Computed values

crystal; case; functional; length of its F-Mo bond to the surface (before the kick) [Å]; Bader charge of the kicked F (before the kick) [e]; mean Bader charge of the Mo bonded to it (before the kick) [e]
clean Mo(110) surface after addition of 21.5 F/nm²; recoil ejection of F from the surface, kick along the outward normal to the F atom, which has 1 F-Mo bond to the surface and is outermost, 0.84 nm² cell at 0 K; DFT-r2SCAN; 1.85; -0.49; 2.67